Simulation summary

We ran r2SCANh on Si15BC16 [Cm] and found that its D_calc is 3.18 g/cc and its E_hull (compound itself excluded from the hull) is 76 meV/atom.